When the Co_Bi defect in SrBi2O6 (space group #162) (1-in-6 replacement) is calculated with HSE06 (remark: doubtful), the energy of substitution is 1.53 eV.
We ran LDA on Br substituting for As in ZB GaAs (1 in 27) (remark: doubtful) and found that its energy of substitution is 0.87 eV.
When the Hf_Zr defect (site 2 of 2) in Sr2Zr3O8 (space group #12) (1-in-6 replacement) is calculated with r2SCAN (remark: doubtful), the energy of substitution is -0.19 eV.
When the Cd_In defect (site 1 of 3) in Au4In7Bi (space group #215) (1-in-14 replacement) is calculated with PBEsol, the energy of substitution is 0.06 eV.
When the Al_As defect in a sheet of SnAs (1-in-18 replacement) is calculated with r2SCAN+SOC, the energy of substitution is 1.54 eV.
When Te substituting for Sb (site 2 of 2) in Ga4As3Sb (space group Cm) (1 in 6) is calculated with HSE06 (remark: doubtful: it includes the strain energy of another functional's geometry), the energy of substitution is 0.42 eV.
We ran HSE06 on Au substituting for V in L10 VIr (space group P4/mmm) (1 in 16) and found that its energy of substitution is 1.78 eV.
We ran r2SCAN on Ge substituting for Bi in La6Bi2AsTe3 (space group P-1) (1 in 6) and found that its energy of substitution is 0.17 eV.